Calculated properties

SevenNet-l3i5 (machine-learned potential) run on In3GaPAs3 [#38], neutral As-site vacancy (next to 2 Ga and 2 In), 32-atom supercell, referenced to the pure elements finished: formation energy E_f = 2.58 eV
DFT-PBE run on B2NP [R3m], neutral B interstitial, 28-atom cell, from the pure elements (remark: doubtful: it includes the strain energy of another functional's geometry) finished: formation energy E_f = 2.19 eV
PBEsol+D3 run on w-aluminium nitride, neutral N-site vacancy, N-rich chemical potentials, 36 atoms per supercell, biaxial ε∥ = -0.5% in (0001) (remark: doubtful: it includes the strain energy of another functional's geometry) finished: formation energy E_f = 6.64 eV
r2SCAN+rVV10 run on BiSb3Te6 [#8], neutral Te-site vacancy (site 4 of 6), 30-atom supercell, referenced to the pure elements (remark: doubtful: it includes the strain energy of another functional's geometry) finished: formation energy E_f = 1.44 eV
SevenNet-l3i5 (machine-learned potential) run on GeSi2N4 [#11], neutral Cu interstitial, 28-atom supercell, referenced to the pure elements finished: formation energy E_f = 2.19 eV
DFT (r2SCAN) run on BiSbSe3, neutral Sb vacancy in a sheet, 35-atom cell, from the pure elements finished: formation energy E_f = 2.21 eV
DFT-PBE run on Hg3Zn2SeTe4 [Cm], neutral Zn vacancy (next to 3 Se and 1 Te), 30-atom cell, from the pure elements (remark: doubtful: it includes the strain energy of another functional's geometry) finished: formation energy E_f = 1.53 eV
rev-vdW-DF2 run on platinum ditelluride (PtTe2) [#164], neutral Te antisite on the Pt site, 27-atom cell, Te-rich growth conditions (remark: doubtful: it includes the strain energy of another functional's geometry) finished: formation energy E_f = 1.39 eV
DFT (LDA) run on Ca2HfZrS6 [R3], neutral Ca interstitial, 30-atom cell, from the pure elements (remark: doubtful: it includes the strain energy of another functional's geometry) finished: formation energy E_f = -2.63 eV
DFT (r2SCAN) run on ordered Ge0.5Si2.5N4 [#166], neutral Ge antisite on the Si site (4-fold site), 28-atom supercell, referenced to the pure elements (remark: doubtful: it includes the strain energy of another functional's geometry) finished: formation energy E_f = 2.22 eV
DFT-PBE run on L12 Au3Pt [#221], neutral Au antisite on the Pt site, 32-atom cell, Pt-rich growth conditions (remark: doubtful: it includes the strain energy of another functional's geometry) finished: formation energy E_f = -0.32 eV
DFT-PBE run on GeSiO4 [Cmmm], neutral Ge vacancy, under +1.6% of biaxial strain in the (001) plane ({001} on the underlying tetragonal axes), 24-atom cell, from the pure elements finished: formation energy E_f = 10.02 eV
PET-OMat-S (machine-learned potential) run on ordered Sc0.625Al0.375N [#35], neutral Sc-site vacancy (site 3 of 4), 32-atom supercell, referenced to the pure elements finished: formation energy E_f = 8.81 eV
LAK run on Ge7Si5 [#1], neutral Ge-site vacancy (next to 2 Ge and 2 Si), 36-atom cell, Ge-rich growth conditions (remark: doubtful: it includes the strain energy of another functional's geometry) finished: formation energy E_f = 3.77 eV
DFT-PBEsol run on Bi4Ag4Se7S [#160], neutral Ag-site vacancy (next to 1 S and 5 Se), 32-atom supercell, referenced to the pure elements finished: formation energy E_f = 0.13 eV
PET-OMat-S+D3(BJ) (machine-learned potential) run on Al4TeSeS2 [#156], neutral S antisite on the Te site, 72-atom supercell, referenced to the pure elements finished: formation energy E_f = -1.78 eV
DFT-PBEsol run on ordered Sn0.5Si0.5O2 [#7], neutral O-site vacancy (site 2 of 4), 24-atom supercell, referenced to the pure elements finished: formation energy E_f = 3.31 eV
PET-OMat-S (machine-learned potential) run on SnGe3Si2N8 [Pm], neutral Ge vacancy (site 3 of 3), 28-atom cell, from the pure elements finished: formation energy E_f = 8.49 eV
rSCAN run on Sb4Se3Te3 [P1], neutral Te-on-Sb antisite (site 2 of 4), 30-atom cell, from the pure elements (remark: doubtful: it includes the strain energy of another functional's geometry) finished: formation energy E_f = 1.17 eV
PET-OMat-S+D3(BJ) (machine-learned potential) run on MoW2S5Te [#8], neutral S-site vacancy (site 2 of 5), 27-atom supercell, referenced to the pure elements finished: formation energy E_f = 3.40 eV
r2SCAN+D3(BJ)-ATM run on In2SeS [P1], neutral S vacancy (site 1 of 4), 32-atom cell, from the pure elements (remark: doubtful: it includes the strain energy of another functional's geometry) finished: formation energy E_f = 2.80 eV
DFT-PBEsol run on Hf3TaTi4Si8 [Pm], neutral Ta interstitial, 32-atom cell, from the pure elements finished: formation energy E_f = 5.08 eV
PET-OMat-S (machine-learned potential) run on In2GaAs2Sb [P3m1], neutral In vacancy (next to 3 As and 1 Sb), 24-atom cell, from the pure elements finished: formation energy E_f = 2.31 eV
WC run on Si6GeC5 [#157], neutral Si-site vacancy (site 1 of 3), 36-atom supercell, referenced to the pure elements (remark: doubtful: it includes the strain energy of another functional's geometry) finished: formation energy E_f = 2.85 eV
PW91 run on dititanium carbide (Ti2C) [#227], neutral native C interstitial, 24-atom cell, C-rich growth conditions (remark: doubtful: it includes the strain energy of another functional's geometry) finished: formation energy E_f = -1.89 eV
DFT-PBE run on TiHf2C3 [#164], neutral Ti antisite on the Hf site, 24-atom supercell, referenced to the pure elements finished: formation energy E_f = 0.41 eV
DFT-PBE run on RuBiO3 [#161], neutral Ru antisite on the Bi site, 30-atom supercell, referenced to the pure elements finished: formation energy E_f = 1.88 eV
SevenNet-0 (machine-learned potential) run on monoclinic HfO2 [P21/c], neutral Hf vacancy, 24-atom cell, O-rich finished: formation energy E_f = 5.23 eV
DFT (LDA) run on VMoSTe3 [#156], neutral Te-site vacancy (site 2 of 3), 24-atom supercell, referenced to the pure elements (remark: doubtful: it includes the strain energy of another functional's geometry) finished: formation energy E_f = 1.05 eV
DFT-PBE run on LaAgO2 [P63/mmc], neutral Ag vacancy, 32-atom cell, from the pure elements finished: formation energy E_f = 1.74 eV
PBE+rVV10L run on SnCSi6 [P-42m], neutral C vacancy, 32-atom cell, from the pure elements (remark: doubtful: it includes the strain energy of another functional's geometry) finished: formation energy E_f = 0.36 eV
MACE-MPA-0 (machine-learned potential) run on Tl [P63/mmc], neutral O interstitial, under -1% of biaxial strain in the (0001) plane, 36-atom cell, from the pure elements finished: formation energy E_f = -1.44 eV